DFT results

Formula  Space group  Case  Functional  Remark  Result  observed
KB₃S₅  #1  -2.4% uniaxial strain along [010]  r²SCAN+D3(BJ)  -  V/N 20 A^3/atom  -
LaCu2Ga3  P6/mmm  -  HISS  -  theoretical bandgap energy 0.0 eV  -
ScIn3Se6  R3  on the lattice of ScIn3S6  r²SCAN  without LO-TO splitting  ω_max(Γ) 302 1/cm  -
MoTaN  #129  -  GGA-PBEsol  -  ρλ along the c-axis 22.93 10⁻¹⁶ Ω m²  -
BaMg₂Cu₂  #139  +1.5% uniaxial strain along [001]  SG4  doubtful  strain energy Es 0.460 meV/atom  -
ZnYAl₄  #71  -  rVV10  -  theoretical bandgap energy 0.0 eV  -
MnZnO2  P-4m2  -  r²SCAN+rVV10  -  V/N 12 A^3/atom  -
cubic aluminium phosphide  -  +1.5% shear strain between [110] and [001]  HISS  -  theoretical bandgap energy 2.6 eV  unstrained AlP (F-43m): band gap = 2.45 eV (300 K, indirect)
RbCl (rubidium chloride)  #160  -  HSE06  -  theoretical bandgap energy 6.0 eV  RbCl (NaCl structure, Fm-3m): band gap = 8.5 eV
CrIrS  #63  -  r²SCAN+D3(BJ)  without LO-TO splitting  ω_max(Γ) 375 1/cm  -
TiRh₂Ge₂  #139  +1% biaxial strain in the (001) plane  GGA-PBEsol  without LO-TO splitting  ω_max(Γ) 345 1/cm  -
KLiCdS₂  #13  -  r²SCAN  -  density ρ 2.820 g/cm³; avg. NN distance rNN 2.498 Å; length of lattice vector a 7.209 Å; c 6.647 Å; β angle of the conventional unit cell 104.5 degrees  -
HgBiP  #160  -  r²SCAN  doubtful: it relaxed to a cell whose proportions differ from the given one's by over 8%  Voigt–Reuss–Hill shear modulus 7.63 GPa; E_Hill 20.12 GPa; c11 53.59 GPa; c12 22.16 GPa; c13 14.14 GPa; c33 12.73 GPa  -
BaCuAuF₆  #5  -  r²SCAN+D3(BJ)  doubtful  conduction-band effective mass 3.04 m0  -
YZn3Ni2  Cmmm  -  WC  -  theoretical bandgap energy 0.0 eV  -
NaSrP  P-62m  -  GGA-PBEsol  -  conduction-band effective mass 0.19 m0  -
PbGe₂F₆  #12  -  PET-MAD-S 1.6 (machine-learned potential)  -  Voigt–Reuss–Hill shear modulus 12.43 GPa; E_Hill 32.68 GPa; isotropic Poisson ratio (VRH) 0.315; polycrystalline longitudinal sound velocity 3.023 km/s; isotropic aggregate VS 1.572 km/s; elastic-constant Debye temperature TD 203.3 K  -
Cs₃H₂F  #71  +1.5% biaxial strain in the (001) plane, other dimensions held  GGA-PBEsol  -  ε(0) 12  -
Pb₂CdSnTe₄  #160  -  r²SCAN  -  conduction-band effective mass 0.17 m0  -
Ti₃WPd₂  #65  at 4.5 GPa  r²SCAN+SOC  -  theoretical bandgap energy 0.0 eV  -
Ta₂Mo₂CN  #44  -  r²SCAN  -  length of lattice vector a 4.337 Å; b lattice parameter 4.362 Å; c 8.079 Å; density ρ 12.60 g/cm³; avg. NN distance rNN 2.111 Å  -
LaY₄Si₂O₁₂  #12  -  r²SCAN  -  formation energy per atom -3.4 eV atom⁻¹  -
Nb2GaC MAX phase  P63/mmc  -  r²SCAN+D3(BJ)-ATM  -  V/N 14 A^3/atom  -
Hf2N  I41/amd  -  r²SCAN  without LO-TO splitting  ω_max(Γ) 536 1/cm  -